Calculated properties

DFT-PBE gives trigonal In2BAs3 [#156] a mean nearest-neighbor separation of 2.389 angstrom, a unit-cell parameter a of 4.068 angstrom, a lattice parameter c of 10.17 angstrom and a mean distance d_avg of the 4 nearest atoms from the In site of 2.607 angstrom.
DFT-PBE predicts that FePdB [Cm] (on the lattice of FeNiB) has a mean nearest-neighbor separation of 2.060 angstrom and a mean distance d_avg of the 15 nearest atoms from the Pd site of 2.496 angstrom.
DFT-PBE predicts that orthorhombic HfTiN [#31] (uniaxially strained by +3.6% along [010], zero transverse strain) has a mean nearest-neighbor separation of 2.156 angstrom, a d_min(Hf–first shell) of 2.242 angstrom and a distance from Hf to its farthest first-shell neighbor of 2.284 angstrom.
DFT-PBEsol predicts that orthorhombic Ag3CuPd2Sn2 [#38] (constrained to the Ag3CuNi2Sn2 lattice) has a mean nearest-neighbor separation of 2.725 angstrom and a mean distance d_avg of the 12 nearest atoms from the Pd site of 2.805 angstrom.
DFT-PBE predicts that orthorhombic Co3NiSi8 [#65] ((010) biaxial strain, ε_∥ = +2%, ε_⊥ = 0) has a mean nearest-neighbor separation of 2.343 angstrom, a d_min(Si–first shell) of 2.338 angstrom and a distance from Si to its farthest first-shell neighbor of 2.387 angstrom.
DFT-PBEsol gives orthorhombic HfWO5 [#31] ((010) biaxial strain, ε_∥ = +1%, ε_⊥ = 0) a mean nearest-neighbor separation of 1.900 angstrom, a d_min(Hf–first shell) of 1.969 angstrom and a distance from Hf to its farthest first-shell neighbor of 2.155 angstrom.
DFT-PBE gives monoclinic AlNi [#12] (constrained to the AlCu lattice) a mean nearest-neighbor separation of 2.510 angstrom and a mean distance d_avg of the 12 nearest atoms from the Ni site of 2.716 angstrom.
DFT-PBEsol predicts that ZrVN2 [P-3m1] (-4.5% biaxial strain in the (0001) plane, other dimensions held) has a mean nearest-neighbor separation of 2.072 angstrom, a d_min(V–first shell) of 2.014 angstrom and a distance from V to its farthest first-shell neighbor of 2.014 angstrom.
DFT-PBE predicts that a sheet of Nb2NiS5 has a mean nearest-neighbor separation of 2.347 angstrom, a thickness excluding van der Waals radii of 4.051 angstrom, a unit-cell parameter a of 3.403 angstrom, a unit cell dimension b of 15.22 angstrom and a mean distance d_avg of the 8 nearest atoms from the Nb site of 2.561 angstrom.
r2SCAN+rVV10 gives rhombohedral AlPSe3 [#148] (constrained to the FePSe3 lattice) a mean nearest-neighbor separation of 2.349 angstrom and a mean distance d_avg of the 6 nearest atoms from the Al site of 2.499 angstrom.
DFT-PBE predicts that tetragonal ordered Hf0.5Ti0.5O2 [#141] (constrained to the HfZrO4 lattice) has a mean nearest-neighbor separation of 2.194 angstrom and a mean distance d_avg of the 8 nearest atoms from the Ti site of 2.187 angstrom.
DFT-PBEsol predicts that monoclinic SnSi2C3 [#8] (constrained to the GeSi2C3 lattice) has a mean nearest-neighbor separation of 1.762 angstrom and a mean first-shell distance at the Sn site of 2.531 angstrom.